Calculated properties

At the DFT-PBEsol level, antimony volume diffusion in crystalline fcc copper (remark: the same calculation in r2SCAN missed its lab check) shows an energy of the substitutional Sb above the most stable state of Sb there of 0.00 eV and an energy of the pair of substitutional Sb and a vacancy on Cu sites above the most stable state of Sb there of 0.84 eV.